First-principles data

crystal	system	functional	remark	result
low-density amorphous structure of InGaZnO4 at 5.53 grams per cubic centimetre	In atom (bonded to 5 O; to 6 O without the defect; 2.42 Å from the defect) at an O vacancy (charge +2; the missing O was bonded to 3 In and 1 Ga; nearest metals Ga at 2.1 Å, In at 2.4 Å, In at 2.4 Å, In at 2.6 Å and In at 3.1 Å)	HSE06 on r2SCAN geometries	such values missed their lab check, which had only other elements; a learned potential made the glass	C_Q(¹¹⁵In) 201 MHz
strontium- and fluorine-doped TiO2 of the α-PbO2 type (1 Sr in place of titanium and 2 F in place of oxygen in 16 formula units)	lowest arrangement found, stress-free, space group C2	r2SCAN+rVV10	not checked against measurements; the α-PbO2-type cell is partly reconstructed; the α-PbO2-type cell's phonons weren't tested	shortest cell length 4.583 Å; length of the intermediate cell axis 4.969 Å; largest lattice constant 5.539 Å; formula-unit volume 31.53 Å³; Δr_max from ideal atomic positions 0.45 Å